At the r²SCAN+rVV10 with HSE06 band edges level, cubic CoSi$_{2}$ (110) deposited on hexagonal MoTe$_{2}$ (0001) (remark: this method failed a lab check: a barrier's change between two metals on one substrate) shows an n-type Schottky barrier of 0.384 eV and a p-type Schottky barrier of 0.824 eV.

At the r²SCAN+rVV10 level, V (110) on baddeleyite-structured HfO$_{2}$ (111) shows an interface distance d$_{int}$ of 1.36 Å.

According to r²SCAN+rVV10 with HSE06 band edges, I41/amd CaCrO4(110) on Pn-3m Cu2O(111) has a hole barrier from CaCrO$_{4}$ into Cu$_{2}$O of -2.45 eV and an electron barrier from Cu$_{2}$O into CaCrO$_{4}$ of -0.843 eV.

According to r²SCAN+rVV10, Im-3m Na(100) on Ccce AuSn4(010) has an ideal work of separation of 0.857 J/m², a shortest distance across the interface of 3.04 Å and a junction contact potential of -1.65 eV.

According to r²SCAN, B in Pt at 900 K has a segregation energy at the most favourable site of -1.16 eV and a solute misfit volume of 9.26 Å3.

At the r²SCAN+rVV10 with HSE06 band edges level, a film of SiO$_{2}$ (101) (P4$_{1}$2$_{1}$2) on rhombohedral ZnPtF$_{6}$ (01$\bar{1}$2) shows a hole barrier from SiO$_{2}$ into ZnPtF$_{6}$ of 0.110 eV and an electron barrier from ZnPtF$_{6}$ into SiO$_{2}$ of 3.40 eV.

According to r²SCAN+rVV10, Cmc21 Cs2S3(010) on Fd-3m Si(110), fit 3 has an ideal work of separation of 0.580 J/m², a shortest distance across the interface of 2.25 Å and an interfacial dipole of -3.32 eV.

At the r²SCAN+rVV10 level, monoclinic Nb$_{2}$Se (100)/orthorhombic LaInO$_{3}$ (100) shows a shortest distance across the interface of 1.98 Å and an interfacial dipole of 0.391 eV.

According to r²SCAN+rVV10, rhombohedral RbNdO$_{2}$ (10$\bar{1}$4)/cubic BP (110) has an ideal work of separation of 0.360 J/m², a shortest distance across the interface of 3.13 Å and an interfacial dipole of -1.26 eV.

According to r²SCAN, Nd$_{2}$ScSi$_{2}$(210) (P4/mbm, tetragonal) has an E$_{surf}$ of 1.33 J/m².

At the r²SCAN+rVV10 level, Sn(100) on HfO2(110) (polar orthorhombic hafnia structure) shows an interface distance d$_{int}$ of 2.44 Å.

At the r²SCAN+rVV10 level, cubic NiMnSb (111)/cubic CoSi$_{2}$ (111) shows an ideal work of separation of 2.93 J/m², a shortest distance across the interface of 2.31 Å and a junction contact potential of -1.80 eV.

According to r²SCAN+rVV10, bcc Nb (100)/α-ThSiO$_{4}$ (110), fit 3 has a shortest distance across the interface of 2.14 Å and an interfacial dipole of 0.493 eV.

At the r²SCAN+rVV10 level, tetragonal CdGeAs$_{2}$ (110)/monazite-type LaVO$_{4}$ (010), fit 2 shows an ideal work of separation of 0.447 J/m², a shortest distance across the interface of 1.92 Å and an interfacial dipole of 0.795 eV.

At the r²SCAN+rVV10 level, Sn(100) on Li3PO4(110) (lithiophosphate structure) shows an interface distance d$_{int}$ of 2.85 Å.

According to r²SCAN, amorphous Zr0.9Be0.1O1.9 on 4H-SiC (remark: a learned potential made the glass) has an insulator density of 5.16 g/cm³ and an optical dielectric constant of the insulator of 4.41.